Calculated properties

We ran r2SCANh on Ti3Ba4O10 (space group Fmm2, No. 42) and found that its total (electronic + ionic) dielectric constant is 35.0.
We ran DFT-r2SCAN on Ni9LiO10 (space group P-1, No. 2) and found that its mass density is 6.51 g/cc, its energy relative to competing phases is 11 meV atom⁻¹, its cohesive energy of the solid is 4.83 eV atom⁻¹ and its Fermi-level density of states is 0.30 per eV per atom.
When LaBi2O4I (space group P4/mmm) is calculated with r2SCAN+rVV10, the lattice contribution to the thermal conductivity along a at 300 K (Boltzmann transport, r2SCAN functional) is 8.52 W/m·K, the lattice contribution to the thermal conductivity along b at 300 K (Boltzmann transport, r2SCAN meta-GGA) is 8.52 W/m·K, the κ_L along c at 300 K (r2SCAN-BTE) is 1.65 W/m·K, the Λ at κ_cum/κ_L = 0.5 (r2SCAN phonon BTE, 300 K) is 24.0 nm, the isotopically pure average lattice thermal conductivity at 300 K (r2SCAN, BTE) is 6.23 W/m·K and the four-phonon scattering rate of heat-carrying phonons normalized to their total rate at 300 K (Boltzmann equation, r2SCAN functional) is 15.2 %.
When pseudocubic Si3P4 (space group P-43m, No. 215) is calculated with a fit to the RPA's screening (on r2SCAN's bands), the screening wave vector is 1.29 Å⁻¹.
When Zn3Mo3N (space group Fd-3m, No. 227) is calculated with DFT-r2SCAN, the net magnetic moment μ is 0.00 Bohr magnetons per atom.
When MgCaSb2 (space group Pnma, No. 62) is calculated with DFT-r2SCAN, the net magnetic moment μ is 0.00 Bohr magnetons per atom.
We ran DFT-r2SCAN on Ni6MgY12 (space group Im-3, No. 204) and found that its cell volume per atom is 24.6 Å^3/atom.
We ran r2SCAN+rVV10 on Sc2SbTe (space group P63/mmc, No. 194) and found that its mass density is 5.58 g/cc, its energy relative to competing phases is -9 meV atom⁻¹, its cohesive energy of the solid is 4.72 eV atom⁻¹ and its Fermi-level density of states is 0.61 per eV per atom.